DFT results

mBEEF run on tetragonal ordered Cs0.5Rb1.5PdH4 (No. 81) finished: mixing enthalpy with respect to P42/mnm Cs2PdH4 and P42/mnm Rb2PdH4 = 3.368 meV atom⁻¹